Calculated properties

Sr2Au2Al [C2/m] by r2SCAN => mean Bader basin volume V_Bader of Sr 21.1 Å3, mean Bader basin volume V_Bader of Au 38.7 Å3, mean Bader basin volume V_Bader of Al 13.8 Å3
PdCu4Sb [F-43m] by r2SCAN => mean Bader basin volume V_Bader of Pd 16.9 Å3, mean Bader basin volume V_Bader of Cu 11.6 Å3, mean Bader basin volume V_Bader of Sb 19.4 Å3